First-principles data

formula	space group	functional	result
Rb2AgI3	Pnma	r2SCAN+rVV10 shifted to the HSE06 gap	index of refraction for a-polarized light (589 nm) 1.93; refractive index n$_{b}$ at 589 nm 1.95; n$_{c}$(589 nm) 1.93
K2PbF4	Pbam	r2SCAN shifted to the HSE06 gap	index of refraction for a-polarized light (589 nm) 1.57; refractive index n$_{b}$ at 589 nm 1.58; n$_{c}$(589 nm) 1.59
potassium dichloroargentate	P2$_{1}$/c, No. 14	r2SCAN+rVV10 shifted to the HSE06 gap	refractive index at 589 nm in a direction 44° from the a axis 1.77; refractive index n$_{b}$ at 589 nm 1.82; n at 589 nm along the indicatrix axis 30° from the crystallographic c axis 1.83
C$_{7}$H$_{7}$FN$_{2}$S	P2$_{1}$/c, No. 14	r2SCAN+rVV10 shifted to the HSE06 gap	refractive index at 589 nm in a direction 40° from the a axis 1.62; n at 589 nm along the indicatrix axis 45° from the crystallographic c axis 1.90; refractive index n$_{b}$ at 589 nm 2.07
Cu3Mn2F12·12H2O	P-1	r2SCAN+U shifted to the HSE06 gap	n (λ = 589 nm, E at 30° to b) 1.49; n at 589 nm along the indicatrix axis 31° from the crystallographic c axis 1.50; refractive index at 589 nm in a direction 5° from the a axis 1.57
C$_{4}$H$_{6}$Mn$_{2}$O$_{6}$	P2$_{1}$/c, No. 14	r2SCAN+U+rVV10 shifted to the HSE06 gap	refractive index at 589 nm nearly normal to the ab plane 1.61; refractive index at 589 nm in a direction 8° from the a axis 1.70; refractive index n$_{b}$ at 589 nm 1.75
BiSb$_{3}$Te$_{6}$	P2$_{1}$/m, No. 11	r2SCAN+rVV10 shifted to the HSE06 gap	refractive index n$_{b}$ at 589 nm 4.94; RI at 589 nm (almost normal to the bc plane) 5.64; n at 589 nm along the indicatrix axis 9° from the crystallographic c axis 5.29
RaSn(BO$_{3}$)$_{2}$	R$\bar{3}$, No. 148	r2SCAN shifted to the HSE06 gap	n(E ⊥ c) at 589 nm 1.75; n$_{c}$(589 nm) 1.69